optB88-vdW predicts that tetragonal Cu2AgAsTe4 [I-42m] (under biaxial strain of +1.6% in the (001) plane) has a near-Fermi-level density of states (DOS, window half-width ≈ 0.2 eV) of 0.282 states/eV per atom. PBEsol predicts that orthorhombic RhIrW2 [Pmm2] has a near-Fermi-level density of states (DOS, window half-width ≈ 0.2 eV) of 0.664 states/eV per atom, an average electron speed at the Fermi level of 5.445 10⁵ m/s, an isotropic shear modulus μ (Hill approximation) of 183.6 GPa, an E_VRH of 467.2 GPa, a direction-averaged ω_p of 6.535 eV and a ρ_0λ averaged over transport directions of 7.364 10⁻¹⁶ Ω m². MS-PBEl gives cubic GaZnCoAg [F-43m] (in the IrCoZnGa lattice) a near-Fermi-level density of states (DOS, window half-width ≈ 0.2 eV) of 0.216 states/eV per atom, an average electron speed at the Fermi level of 9.580 10⁵ m/s, a spin polarisation near the Fermi level of 9.38 % and a highest spin moment of any atom of 1.421 Bohr magnetons. PBEsol predicts that rhombohedral Sb3Ga2N4As [R3m] has a near-Fermi-level density of states (DOS, window half-width ≈ 0.2 eV) of 0.283 states/eV per atom. r2SCAN+rVV10 predicts that orthorhombic Al2Ga2N3Sb [Amm2] (remark: doubtful) has a near-Fermi-level density of states (DOS, window half-width ≈ 0.2 eV) of 0.234 states/eV per atom. SCAN gives tetragonal Ti4CuRh3 [P4/mmm] a near-Fermi-level density of states (DOS, window half-width ≈ 0.2 eV) of 1.004 states/eV per atom. rev-vdW-DF2 predicts that cubic Ni3W [Pm-3n] has a near-Fermi-level density of states (DOS, window half-width ≈ 0.2 eV) of 0.264 states/eV per atom. PBEsol predicts that cubic Cu4SnIn [F-43m] has a near-Fermi-level density of states (DOS, window half-width ≈ 0.2 eV) of 0.234 states/eV per atom.